amorphous InGaZnO$_4$ (quenching rate = 3 K/ps) with one O atom replaced by Cl, average over sites | DFT (r2SCAN) (remark: a learned potential made the glass; not checked against measurements; some of its traps are shallow in r2SCAN, and may ionise in a larger cell) | transition level below conduction band (+1/-1): -0.97 eV